First-principles data

wurtzite Al0.67Sc0.33N(0001) film sandwiched between Ti-terminated TiN(111) electrodes under short-circuit conditions, 8 cation planes thick, ordered alloy with zigzag chains of the rarer cation, rock-salt TiN strained to fit the film, single domain, with 1/3 O added for each outermost cation at its top interface, polarized toward the top interface by LDA on r²SCAN+rVV10 geometries (remark: not checked against measurements; the electrode is strained by up to 5.6%) => out-of-plane electric field in the film (negative if it opposes the polarization) 4.5 MV/cm
short-circuited Mo(110)/Hf0.5Zr0.5O2(001)/Mo(110) capacitor with a polar Pca2_1 film, 8 cation planes, ordered alloy, bcc Mo strained to fit the film, single-domain abrupt model, P vs cubic fluorite, top-interface electrode layer of Ti instead of Mo, P↑ toward the top by RPBE on r²SCAN+rVV10 geometries (remark: not checked against measurements; a band edge is near the Fermi level in r2SCAN+rVV10, so carriers may spill into the film) => out-of-plane electric field in the film (negative if it opposes the polarization) -5.8 MV/cm
short-circuited W(110)/Hf0.5Zr0.5O2(001)/W(110) capacitor with a polar Pca2_1 film, 8 cation planes thick, ordered alloy, bcc W strained to fit the film, abrupt single-domain model, polarization counted from cubic fluorite, with 1/6 O removed for each outermost cation at its top interface, polarized away from the top interface by TASK on r²SCAN+rVV10 geometries (remark: not checked against measurements) => out-of-plane electric field in the film (negative if it opposes the polarization) 3.3 MV/cm
(001)-oriented polar orthorhombic HfO2 (space group Pca2_1) between short-circuited titanium-terminated TiN(111) electrodes, 8 cation planes thick, rock-salt TiN strained to fit the film, abrupt single-domain model, polarization counted from cubic fluorite, with 1/2 F added for each outermost cation at its top interface, polarized away from the top interface by TASK on r²SCAN+rVV10 geometries (remark: not checked against measurements) => out-of-plane electric field in the film (negative if it opposes the polarization) -0.4 MV/cm
(001)-oriented polar orthorhombic Hf0.5Zr0.5O2 film (space group Pca2_1) between two short-circuited RuAl(110) electrodes, 8-cation-plane ordered film, CsCl-type RuAl strained to the film lattice, abrupt single-domain model, cubic fluorite as the zero of polarization, 1/2 F added for every outermost cation at the top interface, P directed toward it by TASK on r²SCAN+rVV10 geometries (remark: not checked against measurements) => out-of-plane electric field in the film (negative if it opposes the polarization) 2.9 MV/cm
short-circuited W(110)/HfO2(001)/W(110) capacitor with a polar Pca2_1 film, 8 cation planes thick, bcc W strained to fit the film, abrupt single-domain model, polarization counted from cubic fluorite, with 1/2 O removed and 1/2 N added for each outermost cation at its top interface, polarized away from the top interface by RPBE on r²SCAN+rVV10 geometries (remark: not checked against measurements) => out-of-plane electric field in the film (negative if it opposes the polarization) 3.0 MV/cm
a shorted capacitor of polar (Pca21) Hf0.5Zr0.5O2 (001) between Ti-ended TiN(111) electrodes, 8 cation planes thick, ordered alloy, rock-salt TiN strained to fit the film, abrupt single-domain model, polarization counted from cubic fluorite, with Ru in place of the metal of the electrode's first plane at its top interface, polarized toward the top interface by LDA on r²SCAN+rVV10 geometries (remark: not checked against measurements) => out-of-plane electric field in the film (negative if it opposes the polarization) 8.2 MV/cm
short-circuited Cr(001)/PbTiO3(001)/Cr(001) capacitor with a tetragonal P4mm film, 16 cation planes thick, ending in TiO2 below and PbO above, bcc Cr strained to fit the film, abrupt single-domain model, polarized away from the top interface by r²SCAN+rVV10 (remark: not checked against measurements; sensitive to the k-mesh; carriers spilled into the film in r2SCAN+rVV10, so barriers and fields reflect a pinned band edge, not the interface) => out-of-plane electric field in the film (negative if it opposes the polarization) -0.2 MV/cm
(001)-oriented polar orthorhombic HfO2 (space group Pca2_1) between short-circuited titanium-terminated TiB2(0001) electrodes, tFE = 8 cation layers, TiB2 (AlB2 type) strained to the FE, abrupt interfaces, single domain, P referenced to Fm-3m fluorite by RPBE on r²SCAN+rVV10 geometries (remark: not checked against measurements) => out-of-plane electric field in the film (negative if it opposes the polarization) -2.2 MV/cm
a shorted capacitor of polar (Pca21) ZrO2 (001) between N-ended HfN(111) electrodes, 8 cation planes thick, rock-salt HfN strained to fit the film, abrupt single-domain model, polarization counted from cubic fluorite by TASK on r²SCAN+rVV10 geometries (remark: not checked against measurements; an electrode reconstructed) => out-of-plane electric field in the film (negative if it opposes the polarization) -0.3 MV/cm
W(110)/w-Al0.67Sc0.33N(0001)/W(110) capacitor in short circuit, 8 cation planes thick, ordered alloy with zigzag chains of the rarer cation, bcc W strained to fit the film, abrupt single-domain model, with 1/3 N removed for each outermost cation at its top interface, polarized toward the top interface by TASK on r²SCAN+rVV10 geometries (remark: not checked against measurements) => out-of-plane electric field in the film (negative if it opposes the polarization) 0.8 MV/cm
(001)-oriented polar orthorhombic Hf0.5Zr0.5O2 film (space group Pca2_1) between two short-circuited NbN(110) electrodes, d = 8 cation planes, ordered cation sublattice, B1-phase NbN strained to be commensurate with the film, one domain, abrupt junctions, P referred to the cubic fluorite parent phase by r²SCAN+rVV10 (remark: not checked against measurements) => out-of-plane electric field in the film (negative if it opposes the polarization) -8.7 MV/cm
Zr(0001)/w-ZnO(0001)/Zr(0001) junction in short circuit, film 8 cation planes thick, hcp Zr electrodes strained to fit it, single polarization domain by RPBE on r²SCAN+rVV10 geometries (remark: not checked against measurements; an interface reacted; sensitive to the k-mesh; a band edge is near the Fermi level in r2SCAN+rVV10, so carriers may spill into the film) => out-of-plane electric field in the film (negative if it opposes the polarization) -0.4 MV/cm
short-circuited Rh(001)/BaTiO3(001)/Rh(001) capacitor with a tetragonal P4mm film, 17 cation planes thick, BaO-terminated, fcc Rh electrodes strained to the film, abrupt single-domain model by PBEsol in Quantum ESPRESSO on r²SCAN+rVV10 geometries (remark: not checked against measurements; a band edge may be pinned at the Fermi level) => out-of-plane electric field in the film (negative if it opposes the polarization) 1.2 MV/cm
short-circuited capacitor of tetragonal P4mm BaTiO3 (001) between a SrO-terminated SrRuO3(001) bottom electrode and an Ag(001) top electrode, film of 17 cation planes, TiO2-terminated on both sides, cubic SrRuO3 perovskite and fcc silver adopting the film's in-plane lattice, abrupt single-domain model, polarized away from the top interface by spontaneous reversal from the opposite polarity by PBEsol on r²SCAN+rVV10 geometries (remark: not checked against measurements; sensitive to spin; carriers spilled into the film in r2SCAN+rVV10, so barriers and fields reflect a pinned band edge, not the interface) => out-of-plane electric field in the film (negative if it opposes the polarization) 0.2 MV/cm
short-circuited Rh(001)/PbTiO3(001)/Rh(001) capacitor with a tetragonal P4mm film, 16 cation-plane slab terminated by TiO2 at the bottom and PbO at the top, Rh electrodes (fcc) strained in-plane to the film, abrupt interfaces, single domain, P down (toward the bottom interface) by RPBE on r²SCAN+rVV10 geometries (remark: not checked against measurements; carriers spilled into the film in r2SCAN+rVV10, so barriers and fields reflect a pinned band edge, not the interface) => out-of-plane electric field in the film (negative if it opposes the polarization) -3.9 MV/cm
ferroelectric orthorhombic (Pca2_1) Hf0.5Zr0.5O2(111) sandwiched between short-circuited Ir(111) electrodes, 6 cation planes thick, ordered alloy, fcc Ir strained to fit the film, abrupt single-domain model, polarization counted from cubic fluorite, with 1 O added for each outermost cation at its top interface, polarized toward the top interface by PBEsol on r²SCAN+rVV10 geometries (remark: not checked against measurements) => out-of-plane electric field in the film (negative if it opposes the polarization) 5.6 MV/cm
short-circuited Cu(001)/PbTiO3(001)/Cu(001) capacitor with a tetragonal P4mm film, 16 cation layers, TiO2-terminated bottom and PbO-terminated top, fcc Cu strained to match the film, abrupt interfaces, single domain, polarization up after spontaneous reversal from down by LDA on r²SCAN+rVV10 geometries (remark: not checked against measurements; the electrode is strained by up to 8.7%; a band edge is near the Fermi level in r2SCAN+rVV10, so carriers may spill into the film) => out-of-plane electric field in the film (negative if it opposes the polarization) -2.1 MV/cm
MFM capacitor of tetragonal (P4mm) KNbO3 (001) with its TiN(001) top and bottom electrodes shorted, 16 cation planes thick, ending in NbO2 below and KO above, rock-salt TiN strained to fit the film, started as one domain, polarized toward the top interface, polarity named as it started by r²SCAN+rVV10 (remark: not checked against measurements; the electrode is strained by up to 6.0%; the film split into two opposed domains, so its polarization and field are only means; carriers spilled into the film in r2SCAN+rVV10, so barriers and fields reflect a pinned band edge, not the interface; rough, as the potential in the film isn't linear) => out-of-plane electric field in the film (negative if it opposes the polarization) -1.0 MV/cm
Mo(110)/w-Al0.67Sc0.33N(0001)/Mo(110) capacitor in short circuit, 8 cation planes thick, ordered alloy with zigzag chains of the rarer cation, bcc Mo strained to fit the film, single domain, with In in place of all the outermost cations at its top interface, polarized away from the top interface by RPBE on r²SCAN+rVV10 geometries (remark: not checked against measurements; an interface reacted) => out-of-plane electric field in the film (negative if it opposes the polarization) -0.5 MV/cm